## MgTiGa2 (P4/mmm), (001) surface
DFT (r2SCAN) results
surface energy σ: 0.96 J/m^2

## Ti6IrZn (Pm-3), (221) surface
DFT (r2SCAN) results
surface energy σ: 2.13 J/m^2

## KNaCdO2 (C2/m)
the study of doping limits (r2SCAN, against HSE06's band edges) results
n-type Fermi-level pinning position below the conduction band edge: 0.039 eV

## Hf3SiC (Cmcm)
DFT-PBEsol results
magnetization M: 0.00 μB per atom

## Ca7NiMo8O32 (P1)
r2SCANh results
ΔEf: -2.61 eV atom⁻¹

## MgHf (P4/nmm), (001) surface
RPBE results
remark: on (001), next to Mg
DFT-RPBE energy of side-by-side H2O dissociation products: -1.49 eV

## NbMn2 Laves phase, double counting: fixed, kelvin: 300
r2SCAN+DMFT at 300 K with a fixed double counting results
spectral weight on magnetic ions normalised to the total at the poorer edge of the DMFT energy gap, assigned 0 if there is no gap or a broad band sets it: 0.00 %

## vacancy-ordered layered perovskite cesium bismuth bromide, (0001) surface, against: water
band alignment in DD-RSH-CAM (as a correction to r2SCAN+rVV10) results
remark: the crystal distorts in a learned potential
height of the DD-RSH-CAM conduction band edge above the water reduction level at pH 7: 1.03 eV
energy of the water oxidation level at pH 7 relative to the DD-RSH-CAM valence band maximum: 1.79 eV
min(HER margin, OER margin) at pH = 7 with the DD-RSH-CAM functional: 1.03 eV

## Cs2MnCl4F2 (I4/mmm), (101) surface
the study of adsorption in HSE06+D4 (starting from r2SCAN's structures) results
energy of adsorption of CO from the D4-corrected HSE06 hybrid functional: -0.21 eV

## Lu2ZrO5 (P-1), face: (0 1 -3)
DFT (r2SCAN) results
contribution of {01−3} faces to the surface area of the equilibrium morphology: 25 %

## TaNb4C4 (I4/m)
DFT-PBEsol results
magnetization M: 0.00 μB per atom

## Cs2SiAs2 (Ibam)
r2SCAN+rVV10, for its lowest face results
E_surf: 0.20 J/m^2
E_vac − E_VBM for this surface: 2.13 eV

## ZrIrCu (Cmcm)
DFT (r2SCAN) results
shear modulus μ: 64 GPa
Young's modulus (Y): 173 GPa

## Sn2Si2O7 (P-1)
hybrid DFT (HSE06) results
theoretical minimum vertical gap between the valence and conduction bands: 4.07 eV

## TiSn2O4 (P42/mbc)
DFT-PBEsol results
magnetization M: 0.00 μB per atom

## Y3Ni2Zn9 (Immm), (100) surface, no spin
DFT (r2SCAN) results
electron work function: 4.09 eV

## GaV2O4 (I4_1/amd)
r2SCAN+U results
B0: 206 GPa

## Cu2C3S3 (P-1), (110) surface
the study of adsorption in HSE06 (starting from r2SCAN's structures) results
HSE06-calculated hydrogen adsorption energy ΔE_H: -0.362 eV

## ZnAl2GeN4 (I-42m)
G0W0 with spin-orbit coupling results
theoretical bandgap energy: 4.59 eV

## TiTa8 (I4/mmm)
DFT (r2SCAN) results
shear modulus μ: 52 GPa
Young's modulus (Y): 143 GPa

## GeTe3 (P1), (010) surface
r2SCAN+rVV10 results
surface energy σ: 0.32 J/m^2

## La3Al5O12 garnet
PBEsol, at the ground state's structure results
estimated EC − E_5d(Ce³⁺): 0.27 eV

## In2AsTe3 (Immm)
r2SCAN+rVV10 results
shear modulus μ: 23 GPa
Young's modulus (Y): 61 GPa

## YSbO4 (P-1)
DFT (r2SCAN) results
magnetization M: 0.00 μB per atom

## CaRh6GeSb3 (P-6m2), (0001) surface
RPA, on RPBE's structures results
CO adsorption energy (RPA): -2.14 eV

## Sr4Ti3O10 (I4/mmm)
r2SCAN, without spin-orbit coupling, at 300 K results
electron density-of-states effective mass: 1.59 m_0
density of states effective mass of holes mdh: 4.13 m_0

## Zr6AuBi2 (P-62m), (11-21) surface
DFT (r2SCAN) results
surface energy σ: 1.46 J/m^2

## LaAu5Cd (I-4m2)
DFT (r2SCAN) results
cell volume per atom: 20.5 Å3/atom

## Ca(AsF6)2 (P-4m2)
G₀W₀@r2SCAN results
quasi-particle gap from single-shot GW: 11.17 eV

## Y2Rh (I4/mcm)
DFT (r2SCAN) results
remark: the magnetic order is undecided
magnetization M: 0.15 μB per atom

## Mg2SCl2 (P-3m1)
hybrid DFT (HSE06) results
theoretical minimum vertical gap between the valence and conduction bands: 5.37 eV

## Zr3Zn3N (Fd-3m), (111) surface
DFT (r2SCAN) results
surface energy σ: 1.80 J/m^2